According to r2SCAN with HSE06 band edges, an Er-for-Bi substitution in ferroelectric SrBi$_2$Ta$_2$O$_9$ (remark: the carriers may be the host's own; a charge may not be stable) has a highest stable charge of 4 e.

At the DD-RSH-CAM level, a Re-for-Al substitution in ordered Ga$_{0.75}$Al$_{0.25}$P in P$\bar{4}$3m (atomically ordered alloy) (remark: a charge may not be stable) shows a highest stable charge of 2 e.

According to DFT-HSE06, a Co-for-Al substitution in Al7 B1 N8 in Cm (atomically ordered alloy, substitution at the 4b Wyckoff site, 4 neighbouring N atoms, average site–N distance 1.90 Å) (remark: this method missed its lab check) has a highest stable charge of 3 e and a lowest stable charge of -2 e.

According to DFT-HSE06, Ti on Ge's site in Ge4SeS3 in P-1 (an ordered alloy, on the 2i site with 3 S neighbours at a mean 2.44 Å) (remark: this method missed its lab check) has a highest stable charge of 1 e.

According to r2SCAN with HSE06 band edges, interstitial Ag in tetragonal perovskite BaTiO$_3$ (remark: the perfect host is probably unstable at 0 K; a further charge may be stable; a lower state may be missing) has a highest stable charge of 3 e and a lowest stable charge of 0.00 e.

According to r2SCAN+rVV10 with HSE06 band edges, interstitial Ar in MgZnSe2 in P-4m2 (an ordered alloy) (remark: the carriers may be the host's own; a lower state may be missing) has a highest stable charge of 2 e and a lowest stable charge of 0.00 e.

According to dielectric-dependent range-separated hybrid r2SCAN, F_S in freestanding 1L MoS$_2$ (2H phase, biaxial strain ε = +2%) (remark: a charge is only barely stable) has a highest stable charge of 1 e and a lowest stable charge of -1 e.

According to r2SCAN with HSE06 band edges, a Si-for-Sb substitution in ordered AlSb$_{0.125}$As$_{0.875}$ in F$\bar{4}$3m (atomically ordered alloy) (remark: this method missed its lab check) has a highest stable charge of 0.00 e and a lowest stable charge of -1 e.

At the DD-RSH-CAM level, interstitial Li in cadmoselite (CdSe) (remark: a lower state may be missing; this method missed its lab check) shows a highest stable charge of 1 e and a lowest stable charge of 0.00 e.

According to r2SCAN+rVV10 with HSE06 band edges, Br on As's site in Al4Sb3As in P-43m (an ordered alloy) (remark: a further charge may be stable) has a highest stable charge of 2 e and a lowest stable charge of 0.00 e.

According to r2SCAN with HSE06 band edges, interstitial Au in ordered Hf$_{0.5}$Zr$_{0.5}$O$_2$ in P$\bar{1}$ (atomically ordered alloy) (remark: a further charge may be stable; a lower state may be missing; the carriers may be the host's own) has a highest stable charge of 3 e and a lowest stable charge of -1 e.

At the DFT-HSE06 level, Rh on Cd's site in wurtzite CdS in P63mc (remark: a charge may not be stable) shows a highest stable charge of 2 e.

According to r2SCAN+rVV10 with HSE06 band edges, a Pd-for-As substitution in α-As$_2$Se$_3$ (site 4e (3 × Se, mean bond length 2.42 Å)) (remark: a further charge may be stable) has a highest stable charge of 1 e and a lowest stable charge of -3 e.

According to DD-RSH-CAM, interstitial Co in InAl3As4 in P-43m (an ordered alloy) (remark: a lower state may be missing; a further charge may be stable; this method missed its lab check) has a highest stable charge of 2 e and a lowest stable charge of 0.00 e.

According to DD-RSH-CAM, interstitial Ru in MgZn7Se8 in F-43m (an ordered alloy) (remark: a lower state may be missing; this method missed its lab check) has a highest stable charge of 2 e and a lowest stable charge of 0.00 e.

At the r2SCAN with HSE06 band edges level, a Re-for-Be substitution in wurtzite BeO (remark: a further charge may be stable; the carriers may be the host's own; a charge may not be stable) shows a highest stable charge of 4 e.

At the DFT-HSE06 level, a La-for-Zr substitution in zircon-type ZrSiO$_4$ (remark: a lower state may be missing; a further charge may be stable; not checked against measurements) shows a highest stable charge of 1 e and a lowest stable charge of -1 e.

At the DFT-HSE06 level, interstitial N in zinc blende ZnS (remark: a lower state may be missing; this method missed its lab check) shows a highest stable charge of 1 e and a lowest stable charge of -1 e.

According to r2SCAN with HSE06 band edges, a Ca-for-Dy substitution in C-type Dy$_2$O$_3$ (Wyckoff 8a site, 6-fold coordinated by O, mean neighbour distance 2.28 Å) (remark: this method missed its lab check) has a highest stable charge of 1 e.

According to r2SCAN with HSE06 band edges, a Pd-for-Ga substitution in ordered Ga$_{0.25}$Al$_{0.75}$P in P$\bar{4}$3m (atomically ordered alloy) (remark: a charge may not be stable) has a highest stable charge of 2 e.

According to r2SCAN with HSE06 band edges, interstitial As in ferroelectric LiTaO$_3$ (remark: a lower state may be missing; the guest may have taken a host atom's site) has a highest stable charge of 5 e.

According to r2SCAN+rVV10 with HSE06 band edges, a Mo-for-Al substitution in ordered Ga$_{0.5}$Al$_{0.5}$Sb in P$\bar{4}$m2 (atomically ordered alloy) (remark: a further charge may be stable) has a highest stable charge of 1 e and a lowest stable charge of -1 e.

At the DFT-HSE06 level, interstitial Mo in cubic Sc$_2$O$_3$ (remark: a lower state may be missing; a further charge may be stable; this method missed its lab check) shows a highest stable charge of 6 e and a lowest stable charge of 0.00 e.

According to DFT-HSE06, W on Si's site in HfSiO4 in I41/amd (remark: a further charge may be stable) has a highest stable charge of 2 e and a lowest stable charge of -4 e.

At the DFT-HSE06 level, an Ag-for-Ce substitution in cubic CeO$_2$ (remark: a further charge may be stable) shows a highest stable charge of 4 e and a lowest stable charge of -3 e.

At the r2SCAN with HSE06 band edges level, an Au-for-Sc substitution in ordered Sc$_{0.125}$Al$_{0.875}$N in Cm (atomically ordered alloy) (remark: the carriers may be the host's own; a charge may not be stable) shows a highest stable charge of 2 e.

According to DD-RSH-CAM, Ru on Al's site in Al2SbAs in P-4m2 (an ordered alloy) has a highest stable charge of 1 e and a lowest stable charge of -1 e.

At the DFT-HSE06 level, Sr on Al's site in InAlP2 in P-4m2 (remark: not checked against measurements) shows a highest stable charge of 0.00 e and a lowest stable charge of -1 e.

At the r2SCAN with HSE06 band edges level, a Re-for-C substitution in C1 N4 Si2 in Aea2 (remark: the carriers may be the host's own; a charge may not be stable) shows a highest stable charge of 3 e and a lowest stable charge of -3 e.

According to r2SCAN+rVV10 with HSE06 band edges, interstitial Al in ordered Mg$_{0.75}$Cd$_{0.25}$Te in P$\bar{4}$3m (atomically ordered alloy) (remark: a lower state may be missing) has a highest stable charge of 3 e and a lowest stable charge of -1 e.

At the DD-RSH-CAM level, interstitial Na in ordered Ga$_{0.875}$Al$_{0.125}$As in F$\bar{4}$3m (atomically ordered alloy) (remark: a lower state may be missing; this method missed its lab check) shows a highest stable charge of 1 e and a lowest stable charge of 0.00 e.

According to r2SCAN with HSE06 band edges, interstitial K in zinc blende AlP in F$\bar{4}$3m (remark: a lower state may be missing) has a highest stable charge of 1 e and a lowest stable charge of 0.00 e.